Computed values

Within B2GP-PLYP-D3(BJ)//ωB97X-D3(BJ), gaseous IrCl2⁺ (quintet, cation of: iridium dichloride) (remark: the singlet is spin-contaminated, so the true gap may differ much) is found to have a ΔE_elec(singlet − quintet) of 0.41 eV. Within r2SCAN-D4//ωB97X-D3(BJ), gaseous RuF4 (name: ruthenium tetrafluoride) is found to have a ΔE_elec(singlet − quintet) of 0.98 eV and an electronic energy of the triplet state with respect to the quintet state of 0.69 eV. Within PBE0-D3(BJ)//ωB97X-D3(BJ), gaseous MoCl2(CO) (name: carbonyldichloromolybdenum) (remark: the singlet is spin-contaminated, so the true gap may differ much; a ground state's spin is unsure) is found to have a ΔE_elec(singlet − quintet) of 0.30 eV. gaseous RuMeCl (name: chloro(methyl)ruthenium) was studied in B2GP-PLYP-D3(BJ)//ωB97X-D3(BJ) (remark: the singlet is spin-contaminated, so the true gap may differ much; a ground state's spin is unsure), where its ΔE_elec(singlet − quintet) equals 0.54 eV. Within B2GP-PLYP-D3(BJ)//ωB97X-D3(BJ), gaseous Mo(EtCp)H2⁻ (quintet, anion of: (ethylcyclopentadienyl)dihydridomolybdenum) (remark: the singlet is spin-contaminated, so the true gap may differ much; a ground state's spin is unsure) is found to have a ΔE_elec(singlet − quintet) of 0.19 eV. gaseous Mo(dmae)2 (name: bis(2-dimethylaminoethoxo)molybdenum) was studied in r2SCAN-D4//ωB97X-D3(BJ) (remark: the singlet is spin-contaminated, so the true gap may differ much; a ground state's spin is unsure), where its ΔE_elec(singlet − quintet) equals 0.64 eV.